Simulation summary

C3H11N6O3PS2 (P-1); r²SCAN+rVV10; mean Bader effective charge Q_B of C: 2.02 e; mean Bader effective charge Q_B of H: 0.49 e; mean Bader effective charge Q_B of P: 2.71 e; mean Bader effective charge Q_B of O: -1.27 e; mean Bader effective charge Q_B of N: -1.40 e; mean Bader effective charge Q_B of S: -0.99 e
LaMg11Ag (C2/m); DFT (r2SCAN); ε_1 at 633 nm: -21; imaginary dielectric function ε_2(633 nm): 18
FrAuUSe3 (Cmcm); r²SCAN+rVV10; Au 5d electron count per atom (filled states): 9.6; barycentre of the filled part of the Au 5d band referenced to the Fermi energy: -4.35 eV; U 6d electron count per atom (filled states): 2.4; U 5f electron count per atom (filled states): 2.9; barycentre of the filled part of the U 5f band referenced to the Fermi energy: -0.92 eV; Se 4p electron count per atom (filled states): 4.6
C16H14N2NiO5 (P-1); r²SCAN+rVV10; m_e*: 5.00 m₀
NaLiRhO3 (C2/m); DFT (r2SCAN); electronic DOS at the Fermi energy: 0.56 per eV per atom
Rb2Pr2USe6 (C2/m); r²SCAN+rVV10; Se 4p electron count per atom (filled states): 4.7; band center ε_4p − E_VBM of occupied Se states: -2.14 eV
CsK2Np3S8 (Pc); r²SCAN+rVV10; effective density of states in the valence band at 300 K: 9.5e+19 cm⁻³; spacing between the uppermost valence band and the next one of like spin: 0.00 eV; separation of the valence-band edges of the two spin channels: 0.62 eV
LaCo2Ga5 (Immm); DFT (r2SCAN); Fermi-level DOS projected onto La 5d orbitals (per eV per La atom): 0.41; Fermi-level DOS projected onto La 4f orbitals (per eV per La atom): 0.11; Fermi-level DOS projected onto Co 3d orbitals (per eV per Co atom): 0.97; Fermi-level DOS projected onto Ga 4s orbitals (per eV per Ga atom): 0.026; Fermi-level DOS projected onto Ga 4p orbitals (per eV per Ga atom): 0.24